Computed values

Task: estimate the HSE06+D3(BJ)-ATM result for Y₆InAlN₈ [C2/m].
Answer: calculated band gap 1.66 eV

Q: What does PBEsol give for TiHfCN [Pm] (+1.6% uniaxial strain along [001])?
A: The calculated band gap is 0.00 eV.